Compound	Symmetry	System	Functional	Result
Ni$_6$InSn	P-6m2	-	r²SCAN-L	density of states within about 0.4 eV of the Fermi level 1.091 states/eV per atom
TiNb$_2$As	P1	neutral Ti vacancy defect, 32-atom cell, from the pure elements	PET-OMat-S (machine-learned potential)	defect formation energy 2.54 eV